Within r2SCAN, rhombohedral AgAu4MgZn2 in #166 is found to have a principal component of the electric field gradient at the silver site of -0.07 ×10²¹ V/m².
tetragonal AuGe4Ir3La2 in #115 was studied in r2SCAN, where its principal component of the electric field gradient at the gold site equals 10.7 ×10²¹ V/m² and its asymmetry parameter of the electric field gradient at Au equals 0.00.
Within r2SCAN, tetragonal Ir3PtSb4Sr2 in #115 is found to have a principal component of the electric field gradient at the platinum site of 7.11 ×10²¹ V/m² and an asymmetry parameter of the electric field gradient at Pt of 0.00.
tetragonal Au2Ho5Sb in #140 was studied in r2SCAN, where its principal component of the electric field gradient at the gold site equals -16.7 ×10²¹ V/m², its asymmetry parameter of the electric field gradient at Au equals 0.70, its magnitude of e²qQ/h at the Au site equals 220 MHz and its max. NQR freq. (Au) equals 119 MHz.
Within r2SCAN, tetragonal CaMg4Y5 in #123 is found to have a principal component of the electric field gradient at the calcium site of -0.83 ×10²¹ V/m², an asymmetry parameter of the electric field gradient at Ca of 0.32, a magnitude of e²qQ/h at the Ca site of 0.816 MHz and a max. NQR freq. (Ca) of 0.173 MHz.
Within r2SCAN, hexagonal Al3IrY10 in #194 is found to have a principal component of the electric field gradient at the iridium site of 40.0 ×10²¹ V/m², an asymmetry parameter of the electric field gradient at Ir of 0.00, a magnitude of e²qQ/h at the Ir site of 789 MHz and a max. NQR freq. (Ir) of 394 MHz.
Cs2CuAuBr2Cl4 in I4/mmm was studied in r2SCAN+rVV10, where its principal component of the electric field gradient at the gold site equals -0.33 ×10²¹ V/m², its asymmetry parameter of the electric field gradient at Au equals 0.00, its magnitude of e²qQ/h at the Au site equals 4.34 MHz and its max. NQR freq. (Au) equals 2.17 MHz.
Within r2SCAN+rVV10, tetragonal Bi4Pd3PtSr2 in #115 is found to have a principal component of the electric field gradient at the platinum site of 1.85 ×10²¹ V/m² and an asymmetry parameter of the electric field gradient at Pt of 0.00.
Within r2SCAN, tetragonal AlAuPdPt in #99 is found to have a principal component of the electric field gradient at the gold site of 0.87 ×10²¹ V/m², an asymmetry parameter of the electric field gradient at Au of 0.00, a magnitude of e²qQ/h at the Au site of 11.5 MHz and a max. NQR freq. (Au) of 5.74 MHz.
tetragonal Au3Cs2O2Rb5 in #139 was studied in r2SCAN, where its principal component of the electric field gradient at the oxygen site equals -0.022 ×10²¹ V/m².
ScZrAu2 in P4/mmm was studied in r2SCAN, where its principal component of the electric field gradient at the gold site equals -9.40 ×10²¹ V/m², its asymmetry parameter of the electric field gradient at Au equals 0.00, its magnitude of e²qQ/h at the Au site equals 124 MHz and its max. NQR freq. (Au) equals 62.2 MHz.
cubic AuZn in #198 was studied in r2SCAN, where its principal component of the electric field gradient at the gold site equals -5.02 ×10²¹ V/m², its asymmetry parameter of the electric field gradient at Au equals 0.00, its magnitude of e²qQ/h at the Au site equals 66.4 MHz and its max. NQR freq. (Au) equals 33.2 MHz.